Computed values

Within r2SCAN+U+rVV10 (on a learned potential's structures, which DFT didn't relax again where its forces were small, with any size correction from that potential's own relaxations), Ca2 F6 Ni1 (P-3, No. 147) (ion: F, by: vacancy, directions: 1) is found to have a F vacancy migration barrier along the lowest-energy path of 0.21 eV.